{"compound": "Zn₂SnO₄ (P₄₁₂₂) doped to 3.1×10²¹ cm⁻³ with W on the Zn sublattice (12.5% of sites)", "system": "periodic array of neutral dopants, site beside 6 O, at the undoped r2SCAN lattice, a competing form, site symmetry 1", "method": "r2SCAN", "remark": "not checked against measurements", "energy relative to the preferred form with site symmetry 2 [eV]": 0.49, "mean nearest-neighbor distance of W [Å]": 2.131, "shortest nearest-neighbor distance of W [Å]": 1.810, "longest nearest-neighbor distance of W [Å]": 2.397, "displacement of W from the lattice site [Å]": 0.31}